HISS predicts that Al on Ga's site with added F near the interface of amorphous SiO2 on amorphous InGaZnO4 (model 2) (in the amorphous InGaZnO4, 4.1 Å away from interface 1) (remark: one site in one model; not checked against measurements) has a F binding energy at fixed charge state q = 0 (free-atom reference, positive = bound) of 1.25 eV. HSE06 gives aluminum on the gallium site with added fluorine near the interface of a-Al2O3 on a-InGaZnO4 (in the amorphous InGaZnO4, 2.2 Å away from interface 1) (remark: one site in one model; includes a wider rearrangement of the stack; not checked against measurements) a F binding energy at fixed charge state q = +1 (free-atom reference, positive = bound) of 2.44 eV and a binding energy of F relative to a free F atom (positive if bound), Fermi level at the VBM of amorphous InGaZnO4 of 0.55 eV.